Calculated properties

Formula  Symmetry  Method  Refractive index at long wavelengths  Electronic permittivity  Refractive index at 589 nm  Birefringence at long wavelengths  Birefringence at 589 nm  Onset of direct absorption at 1 per μm [eV]
LaInSe$_2$  R$\bar{3}$m, #166  r2SCAN+rVV10 shifted to the HSE06 gap  2.84  8.06  3.28  0.064  0.208  2.19